Relaxed structures from a DFT study of vanadium on Mo's site beside O on Te's site in free-standing monolayer 2H-MoTe2

They can include metastable forms and reference structures, such as a clean host or a free molecule. Learned potentials proposed many of the starting structures, and made any amorphous part.

A slab (Mo35OTe71V, charge -1), relaxed in rev-vdW-DF2:
108
Lattice="21.2289 0 0 -10.6145 18.3848 0 0 0 20" pbc="T T F"
Te 0 2.033 7.976
Te 3.516 2.064 8.326
Te 17.713 2.064 8.327
Te -1.773 5.083 8.325
Te 1.773 5.083 8.324
Te 0 8.174 8.347
Te -5.311 17.362 8.341
Te 5.311 17.362 8.343
Te 7.065 2.045 8.386
Te 10.615 2.046 8.395
Te 14.165 2.045 8.387
Te 5.312 5.113 8.36
Te 8.845 5.108 8.402
Te 12.384 5.108 8.403
Te 15.918 5.113 8.361
Te -3.537 8.163 8.383
Te 3.537 8.164 8.383
Te 7.076 8.175 8.401
Te 10.614 8.175 8.405
Te 14.153 8.174 8.401
Te -5.309 11.235 8.394
Te -1.77 11.234 8.388
Te 1.771 11.235 8.389
Te 5.309 11.235 8.394
Te 8.843 11.239 8.405
Te 12.386 11.239 8.405
Te -7.085 14.306 8.376
Te -3.543 14.3 8.393
Te 0 14.299 8.386
Te 3.543 14.3 8.393
Te 7.084 14.306 8.377
Te 10.614 14.293 8.359
Te -8.9 17.391 8.37
Te -1.77 17.365 8.388
Te 1.771 17.365 8.389
Te 8.9 17.391 8.371
Mo -1.582 2.965 10.037
Mo 1.583 2.965 10.036
Mo 3.541 0.023 10.125
Mo 17.688 0.023 10.126
V 0 0.276 10.052
Mo 0 6.108 10.124
Mo 10.614 0.003 10.199
Mo 5.268 3.085 10.165
Mo 8.836 3.061 10.202
Mo 12.393 3.06 10.202
Mo 15.961 3.084 10.166
Mo 3.531 6.094 10.165
Mo 7.061 6.124 10.2
Mo 10.614 6.131 10.213
Mo 14.168 6.124 10.201
Mo 17.699 6.094 10.166
Mo -5.298 9.188 10.203
Mo -1.756 9.175 10.183
Mo 1.756 9.175 10.182
Mo 5.298 9.188 10.202
Mo 8.844 9.193 10.213
Mo 12.385 9.193 10.213
Mo -7.069 12.271 10.203
Mo -3.54 12.252 10.199
Mo 0 12.256 10.196
Mo 3.54 12.252 10.199
Mo 7.069 12.271 10.203
Mo 10.614 12.273 10.203
Mo -5.324 15.343 10.183
Mo -1.767 15.321 10.195
Mo 1.767 15.321 10.196
Mo 5.323 15.343 10.184
Mo 8.87 15.313 10.17
Mo 12.36 15.312 10.169
Mo -3.562 18.376 10.182
Mo 3.562 18.376 10.183
O 0.001 2.004 10.952
Te 3.396 2.059 11.914
Te 17.833 2.059 11.915
Te -1.709 4.981 11.915
Te 1.71 4.981 11.915
Te -8.953 17.493 11.878
Te 8.953 17.493 11.879
Te 7.024 2.042 11.983
Te 10.614 2.042 12.009
Te 14.204 2.042 11.984
Te 5.276 5.093 11.998
Te 8.833 5.102 12.011
Te 12.396 5.102 12.012
Te 15.953 5.093 11.999
Te -3.514 8.13 11.988
Te 0 8.114 11.978
Te 3.514 8.13 11.988
Te 7.064 8.167 12.013
Te 10.614 8.174 12.024
Te 14.165 8.167 12.014
Te -5.305 11.236 12.011
Te -1.766 11.218 11.998
Te 1.766 11.218 11.998
Te 5.305 11.236 12.012
Te 8.843 11.252 12.011
Te 12.386 11.252 12.011
Te -7.099 14.34 11.997
Te -3.554 14.311 11.993
Te 0 14.299 12.006
Te 3.554 14.311 11.994
Te 7.1 14.34 11.997
Te 10.615 14.331 12.007
Te -5.361 17.392 11.984
Te -1.786 17.37 11.997
Te 1.786 17.37 11.998
Te 5.361 17.392 11.985

A slab (Mo35OTe71V, charge -2, net moment 1 μB), relaxed in rev-vdW-DF2:
108
Lattice="21.2289 0 0 -10.6145 18.3848 0 0 0 20" pbc="T T F"
Te 0 2.043 7.971
Te 3.513 2.068 8.334
Te 17.717 2.069 8.334
Te -1.774 5.094 8.325
Te 1.776 5.094 8.325
Te -5.313 17.363 8.349
Te 5.314 17.363 8.349
Te 7.065 2.045 8.39
Te 10.615 2.046 8.402
Te 14.165 2.045 8.39
Te 5.312 5.113 8.371
Te 8.847 5.107 8.412
Te 12.383 5.107 8.412
Te 15.918 5.113 8.37
Te -3.536 8.168 8.384
Te 0.001 8.179 8.353
Te 3.537 8.168 8.384
Te 7.076 8.176 8.411
Te 10.615 8.176 8.411
Te 14.154 8.176 8.411
Te -5.307 11.236 8.402
Te -1.769 11.239 8.395
Te 1.77 11.239 8.395
Te 5.308 11.236 8.402
Te 8.843 11.24 8.414
Te 12.387 11.24 8.413
Te -7.081 14.303 8.376
Te -3.543 14.304 8.401
Te 0.001 14.304 8.389
Te 3.544 14.304 8.401
Te 7.082 14.303 8.376
Te 10.615 14.289 8.366
Te -8.904 17.384 8.381
Te -1.771 17.369 8.396
Te 1.772 17.369 8.395
Te 8.904 17.384 8.381
Mo -1.576 2.978 10.035
Mo 1.577 2.978 10.035
Mo 3.539 0.024 10.128
Mo 17.691 0.025 10.128
V 0 0.297 10.051
Mo 0.001 6.111 10.124
Mo 10.615 0.005 10.204
Mo 5.274 3.08 10.171
Mo 8.835 3.056 10.207
Mo 12.395 3.056 10.207
Mo 15.956 3.08 10.171
Mo 3.529 6.105 10.169
Mo 7.063 6.124 10.206
Mo 10.615 6.136 10.219
Mo 14.167 6.123 10.206
Mo 17.701 6.105 10.169
Mo -5.289 9.187 10.207
Mo -1.76 9.177 10.185
Mo 1.762 9.177 10.185
Mo 5.291 9.187 10.207
Mo 8.848 9.194 10.219
Mo 12.382 9.194 10.219
Mo -7.065 12.277 10.208
Mo -3.537 12.256 10.203
Mo 0.001 12.265 10.199
Mo 3.539 12.256 10.203
Mo 7.066 12.277 10.208
Mo 10.615 12.273 10.209
Mo -5.329 15.341 10.187
Mo -1.764 15.324 10.2
Mo 1.765 15.324 10.2
Mo 5.33 15.342 10.187
Mo 8.861 15.295 10.175
Mo 12.37 15.294 10.175
Mo -3.564 18.381 10.187
Mo 3.565 18.381 10.187
O 0 2.017 10.952
Te 3.389 2.063 11.911
Te 17.841 2.064 11.911
Te -1.71 4.989 11.915
Te 1.711 4.989 11.915
Te -8.957 17.486 11.871
Te 8.958 17.487 11.871
Te 7.025 2.042 11.99
Te 10.615 2.042 12.013
Te 14.205 2.042 11.99
Te 5.274 5.094 11.997
Te 8.834 5.101 12.013
Te 12.396 5.101 12.013
Te 15.956 5.094 11.997
Te -3.511 8.133 11.993
Te 0.001 8.117 11.976
Te 3.512 8.133 11.993
Te 7.064 8.168 12.014
Te 10.615 8.176 12.029
Te 14.166 8.168 12.013
Te -5.302 11.237 12.012
Te -1.764 11.221 11.998
Te 1.765 11.221 11.998
Te 5.303 11.237 12.012
Te 8.842 11.253 12.013
Te 12.389 11.253 12.013
Te -7.095 14.337 12.007
Te -3.554 14.315 11.994
Te 0.001 14.304 12.01
Te 3.555 14.315 11.994
Te 7.097 14.338 12.007
Te 10.615 14.328 12.011
Te -5.365 17.394 11.985
Te -1.787 17.373 11.999
Te 1.788 17.373 11.999
Te 5.366 17.395 11.985
